PbGe3Te4 in Pm-3m by SCAN (remark: doubtful: it includes the strain energy of another functional's geometry) => formation energy per atom -0.07 eV/atom
Fr4CdP2 in R-3m by HSE06 => formation energy per atom -0.29 eV/atom